Calculated properties

[r2SCAN+rVV10] NaLiSn2N2 (space group Pmn21): magnetic moment = 0.0 μB/atom
[r2SCAN+U] La6 O13 Zn4 (space group P1): magnetic moment = 0.0 μB/atom
[r2SCAN] molybdenum dioxide (space group I4₁/a): magnetic moment = 0.0 μB/atom
[r2SCAN+rVV10] Zn3In3GaAs4Te3 (space group R3): magnetic moment = 0.0 μB/atom
[r2SCAN] Al1 Cs1 Ga4 Mg4 Te12 (space group P1): magnetic moment = 0.0 μB/atom
[r2SCAN] MgZnAl4As4Te2 (space group Pmc21): magnetic moment = 0.0 μB/atom
[r2SCAN] B2 Cd1 O5 Sr1 (space group C2/c): magnetic moment = 0.0 μB/atom
[r2SCANh] As1 In3 Te3 (space group Cm): magnetic moment = 0.0 μB/atom
[rev-vdW-DF2] As1 Na1 Pt1 S2 (space group P2₁): magnetic moment = 0.0 μB/atom
[LDA] PaRhIr2Au2 (space group C2/m): magnetic moment = 0.0 μB/atom
[r2SCAN] Al2 Ni3 Si3 (space group Pmmn): magnetic moment = 0.0 μB/atom
[r2SCAN] Al4 Fe1 W1 (space group P4/mmm): magnetic moment = 0.0 μB/atom
[r2SCAN] C3 Mg1 Ta2 (space group C2/m): magnetic moment = 0.0 μB/atom
[r2SCAN] Gd1 Li3 N2 (space group Ia3̄): magnetic moment = 0.0 μB/atom
[r2SCAN+U] La4 Ni2 O9 (space group P4₂/nnm) (remark: the magnetic order is undecided): magnetic moment = 0.1 μB/atom
[r2SCAN+rVV10] Al2 Ge2 S3 Sr4 (space group P3̄m1): magnetic moment = 0.0 μB/atom